Simulation summary

Formula  Case  Functional  Remark  Result
aqueous-phase hydrolysis of the In-As linkage by water in the In(OH)₂(H₂O)-AsH₂ cluster representing InAs  no further explicit waters, etchant at 1 mol/L, hydrolysis  PBE0-D3(BJ)/SMD//B3LYP-D4  this method missed its lab check; in ωB97M-V/SMD it lies below a neighboring minimum, so is no barrier from that side; includes the metal's uptake of water; the metal may hold too few waters  Gibbs free energy of TS2 (In–As bond cleavage) relative to the separated reactants at 25 °C 73.9 kJ/mol
Si–O bond cleavage in Si(OH)₃-OSi(CH₃)₃ (silylated oxide or low-k film cluster model) by HF₂⁻ in aqueous solution  3 further explicit waters, etchant at 1 mol/L, associative path  ωB97M-V/SMD//B3LYP-D4  this method missed its lab check; in ωB97M-V/SMD it lies below a neighboring minimum, so is no barrier from that side  Gibbs free energy of TS2 (Si–O bond cleavage) relative to the separated reactants at 25 °C 36.5 kJ/mol
the aqueous cleavage of the Si-Cl bond of Si(SiH3)3-Cl (a cluster model of silicon after a halogen's etch) by HO2⁻ (keeping its O-O bond)  3 further explicit waters, etchant at 1 mol/L, associative path  LC-ωPBE-D3(BJ)/SMD//B3LYP-D4  this method missed its lab check; no saddle was found, so a constrained structure stands in for it; in ωB97M-V/SMD it lies below a neighboring minimum, so is no barrier from that side  Gibbs free energy of TS2 (Si–Cl bond cleavage) relative to the separated reactants at 25 °C -49.9 kJ/mol
HF-mediated Sn–O bond scission in the SnO model cluster Sn(OH)-OSnOH in water  3 further explicit waters, etchant at 1 mol/L, a path on which the metal first binds the new group  ωB97M-V/SMD//B3LYP-D4  this method missed its lab check; no saddle was found, so a constrained structure stands in for it; includes the metal's uptake of water; the metal may hold too few waters; forms with a further bridge, which can be much lower, were left out  Gibbs free energy of TS2 (Sn–O bond cleavage) relative to the separated reactants at 25 °C -81.7 kJ/mol